Benchmark for rock-salt InAs

Bulk modulus. Calculations give 75.81 GPa with DFT-LDA, 61.69 GPa with PET-MAD-S 1.6 (machine-learned potential), 72.05 GPa with r²SCAN, 76 GPa with r2SCAN+rVV10, 79.38 GPa with HSEsol, 72.42 GPa with HSE, 72.23 GPa with WC, 61.72 GPa with PW91, 63.24 GPa with MACE-MPA-0 (machine-learned potential), 69.87 GPa with PBE+D3(BJ), 61.59 GPa with GGA-PBE, 65.5 GPa with PBE+rVV10L, 73.92 GPa with revPBE+D3(BJ) and 72.76 GPa with GGA-PBEsol. Measurements give 40.6 GPa (rock-salt, high-pressure phase, extrapolated to zero pressure, EDXD).